Bi3NbO7 (C2221), p-type carriers | HSE06 + SOC | Seebeck coefficient S at T = 600 K and doping concentration 1e+18 cm⁻³ 753 μV K⁻¹ | Seebeck coefficient S at T = 600 K and doping concentration 1e+19 cm⁻³ 555 μV K⁻¹ | Seebeck coefficient S at T = 600 K and doping concentration 1e+20 cm⁻³ 357 μV K⁻¹ | Seebeck coefficient S at T = 600 K and doping concentration 1e+21 cm⁻³ 162 μV K⁻¹
Ba2ZnAsN (P21/m), electron transport | HSE06 + SOC | Seebeck coefficient S at T = 600 K and doping concentration 1e+18 cm⁻³ -664 μV K⁻¹ | Seebeck coefficient S at T = 600 K and doping concentration 1e+19 cm⁻³ -466 μV K⁻¹ | Seebeck coefficient S at T = 600 K and doping concentration 1e+20 cm⁻³ -269 μV K⁻¹ | Seebeck coefficient S at T = 600 K and doping concentration 1e+21 cm⁻³ -92 μV K⁻¹
ZrTe5 (Cm), electrons | r2SCAN + SOC (remark: The undoped crystal's own electrons and holes change the coefficient by 10 μV/K or more up to 10¹⁸ per cm³ at 300 K, up to 10¹⁹ at 600 K and up to 10²⁰ at 900 K, and the second set's often at heavier doping and lower temperature too. Those values, of which some even have their sign reversed, hang on the gap, and on giving electrons and holes the same relaxation time. r2SCAN usually makes a gap too narrow. HSE06 gives these bands a gap of 0.29 eV) | Seebeck coefficient S at T = 600 K and doping concentration 1e+18 cm⁻³ -14 μV K⁻¹ | Seebeck coefficient S at T = 600 K and doping concentration 1e+19 cm⁻³ -208 μV K⁻¹ | Seebeck coefficient S at T = 600 K and doping concentration 1e+20 cm⁻³ -199 μV K⁻¹ | Seebeck coefficient S at T = 600 K and doping concentration 1e+21 cm⁻³ -85 μV K⁻¹
Pb(OH)Cl (lead hydroxychloride) (C2/m), p-type carriers | r2SCAN + SOC | Seebeck coefficient S at T = 600 K and doping concentration 1e+18 cm⁻³ 683 μV K⁻¹ | Seebeck coefficient S at T = 600 K and doping concentration 1e+19 cm⁻³ 484 μV K⁻¹ | Seebeck coefficient S at T = 600 K and doping concentration 1e+20 cm⁻³ 288 μV K⁻¹ | Seebeck coefficient S at T = 600 K and doping concentration 1e+21 cm⁻³ 106 μV K⁻¹